First-principles data

Crystal	Space group	Theory	Result
PuOsH₅	Cmcm	r2SCAN	hole mass (along a) 5.5 m_e; hole mass (along c) 29 m_e
C₂₁H₁₇ClFN₃O₂	P1	r2SCAN+rVV10	hole mass (at 16° from [110]) 2.8 m_e; hole mass (at 4° from [1−10]) 11 m_e
Fe₂ZrO₅	Cmcm	r2SCAN+U	hole mass (along b) 3.4 m_e; hole mass (along a) 7.0 m_e; hole mass (along c) 13 m_e
Rb₂CaUSe₄	P2/m	r2SCAN+rVV10	hole mass (along b) 0.59 m_e; hole mass (at 14° from the normal to the bc plane) 16 m_e; hole mass (at 14° from c) 40 m_e
Sc₃MoN₄	P2/c	r2SCAN	hole mass (at 9° from c) 0.66 m_e; hole mass (at 9° from the normal to the bc plane) 1.3 m_e; hole mass (along b) 1.8 m_e
NpHI6	C2/m	r2SCAN+rVV10	hole mass (at 7° from [101]) 0.66 m_e; hole mass (along b) 0.82 m_e; hole mass (at 7° from [10−1]) 9.4 m_e
AgCrZrSe₄	Imma	r2SCAN	hole mass (along b) 0.45 m_e; hole mass (along c) 0.67 m_e; hole mass (along a) 0.88 m_e
CuPuBr₆	C2/m	r2SCAN+rVV10	hole mass (at 6° from [10−1]) 0.92 m_e; hole mass (at 7° from [101]) 5.7 m_e; hole mass (along b) 8.9 m_e